{"formula": "amorphous ternary oxide containing indium and zinc in a mole ratio of 2 to 1", "case": "In atom (bonded to 6 O and 1 H; to 6 O without the defect; 2.37 Å from the defect) at interstitial H (charge -1; as H on metal; nearest metals In at 1.8 Å, In at 2.1 Å, In at 2.4 Å, Zn at 3.0 Å and Zn at 3.1 Å)", "xc": "LAK on r²SCAN geometries", "remark": "such values missed their lab check, which had only other elements; a learned potential made the glass; usually not the lowest form at this charge; the sign means little, as η is near 1", "quadrupole coupling constant C_Q of ¹¹⁵In [MHz]": -146}
{"formula": "amorphous ternary oxide containing indium and zinc in a mole ratio of 5 to 1", "case": "In atom (bonded to 5 O; 2.42 Å from the defect) at an O vacancy (charge +2; the missing O was bonded to 3 In and 1 Zn; nearest metals Zn at 1.3 Å, In at 2.3 Å, In at 2.4 Å, In at 2.9 Å and Zn at 3.2 Å)", "xc": "HSE06 on r²SCAN geometries", "remark": "such values missed their lab check, which had only other elements; a learned potential made the glass; includes a lasting rearrangement of the glass", "quadrupole coupling constant C_Q of ¹¹⁵In [MHz]": -348}
{"formula": "amorphous ternary oxide containing indium and gallium in a mole ratio of 2 to 1", "case": "In atom (bonded to 5 O; 3.48 Å from the defect) at interstitial H (charge -1; as H on metal; nearest metals Ga at 1.6 Å, In at 2.1 Å, Ga at 3.0 Å, Ga at 3.1 Å and Ga at 3.4 Å)", "xc": "DFT-r2SCAN", "remark": "such values missed their lab check, which had only other elements; a learned potential made the glass; usually not the lowest form at this charge; the sign means little, as η is near 1", "quadrupole coupling constant C_Q of ¹¹⁵In [MHz]": -199, "asymmetry parameter of the nuclear quadrupole interaction": 0.99}
{"formula": "amorphous In-Ga-Zn-O (In:Ga:Zn = 3:2:1)", "case": "In atom (bonded to 4 O; 3.29 Å from the defect) at an O vacancy holding one H (charge +1; as H on metal; the missing O was bonded to 1 In, 2 Ga and 1 Zn; nearest metals Ga at 1.9 Å, In at 2.4 Å, Zn at 2.5 Å, Ga at 2.6 Å and Ga at 3.5 Å)", "xc": "DFT-r2SCAN", "remark": "such values missed their lab check, which had only other elements; a learned potential made the glass", "quadrupole coupling constant C_Q of ¹¹⁵In [MHz]": 287, "asymmetry parameter of the nuclear quadrupole interaction": 0.35}
{"formula": "amorphous In-Ga-Zn oxide (In:Ga:Zn = 3:1:1)", "case": "In atom (bonded to 5 O; 3.52 Å from the defect) at an O vacancy (charge +2; the missing O was bonded to 2 In and 1 Ga; nearest metals Ga at 2.1 Å, In at 2.2 Å, In at 2.3 Å, In at 3.1 Å and Zn at 3.4 Å)", "xc": "HSE06 on r²SCAN geometries", "remark": "such values missed their lab check, which had only other elements; a learned potential made the glass", "quadrupole coupling constant C_Q of ¹¹⁵In [MHz]": -256}
{"formula": "amorphous ternary oxide containing indium and zinc in a mole ratio of 1 to 5", "case": "In atom (bonded to 5 O; to 6 O without the defect; 2.82 Å from the defect) at interstitial H (charge -1; as H on metal; nearest metals Zn at 1.7 Å, In at 1.9 Å, In at 2.8 Å, Zn at 2.8 Å and Zn at 2.9 Å)", "xc": "DFT-r2SCAN", "remark": "such values missed their lab check, which had only other elements; a learned potential made the glass; usually not the lowest form at this charge", "quadrupole coupling constant C_Q of ¹¹⁵In [MHz]": -197, "asymmetry parameter of the nuclear quadrupole interaction": 0.35}
{"formula": "amorphous In2O3 (a-In2O3)", "case": "In atom (bonded to 4 O; 3.09 Å from the defect) at interstitial H (charge +1; as a hydroxyl; nearest metals In at 2.6 Å, In at 2.7 Å, In at 3.1 Å, In at 3.3 Å and In at 3.4 Å)", "xc": "LAK on r²SCAN geometries", "remark": "such values missed their lab check, which had only other elements; a learned potential made the glass; includes a lasting rearrangement of the glass", "quadrupole coupling constant C_Q of ¹¹⁵In [MHz]": 250}
{"formula": "amorphous In-Ga-Zn-O (In:Ga:Zn = 2:3:1)", "case": "In atom (bonded to 6 O; 3.36 Å from the defect) at an O vacancy holding one H (charge -1; as H on metal; the missing O was bonded to 1 In, 1 Ga and 2 Zn; nearest metals Zn at 1.8 Å, Zn at 1.9 Å, Ga at 2.1 Å, In at 2.4 Å and In at 3.4 Å)", "xc": "LAK on r²SCAN geometries", "remark": "such values missed their lab check, which had only other elements; a learned potential made the glass; metals trap two of the electrons, and in HSE06 such forms are almost never as stable as charge +1", "quadrupole coupling constant C_Q of ¹¹⁵In [MHz]": 170}
{"formula": "amorphous InGaZnO4 of low density (4.75 g/cm³)", "case": "In atom (bonded to 4 O; to 5 O without the defect; 3.68 Å from the defect) at interstitial H (charge +1; as a hydroxyl; nearest metals Ga at 2.4 Å, Zn at 2.6 Å, In at 2.7 Å, Ga at 3.2 Å and Zn at 3.3 Å)", "xc": "HSE06 on r²SCAN geometries", "remark": "such values missed their lab check, which had only other elements; a learned potential made the glass; includes a lasting rearrangement of the glass", "quadrupole coupling constant C_Q of ¹¹⁵In [MHz]": 607}
{"formula": "amorphous In-Ga-Zn-O (In:Ga:Zn = 4:1:1)", "case": "In atom (bonded to 6 O; 2.58 Å from the defect) at interstitial H (charge -1; as a hydroxyl; nearest metals Zn at 2.3 Å, In at 2.6 Å, In at 2.6 Å, Zn at 2.9 Å and In at 3.0 Å)", "xc": "DFT-r2SCAN", "remark": "such values missed their lab check, which had only other elements; a learned potential made the glass; it may ionize in a larger cell; metals trap two of the electrons, and in HSE06 such forms are almost never as stable as charge +1", "quadrupole coupling constant C_Q of ¹¹⁵In [MHz]": -155, "asymmetry parameter of the nuclear quadrupole interaction": 0.47}
{"formula": "amorphous In-Ga oxide (In:Ga = 3:1)", "case": "In atom (bonded to 6 O; 3.10 Å from the defect) at interstitial H (charge -1; as a hydroxyl; nearest metals Ga at 2.3 Å, Ga at 2.4 Å, In at 2.8 Å, In at 3.0 Å and In at 3.1 Å)", "xc": "HSE06 on r²SCAN geometries", "remark": "such values missed their lab check, which had only other elements; a learned potential made the glass; it may ionize in a larger cell; metals trap two of the electrons, and in HSE06 such forms are almost never as stable as charge +1", "quadrupole coupling constant C_Q of ¹¹⁵In [MHz]": 99}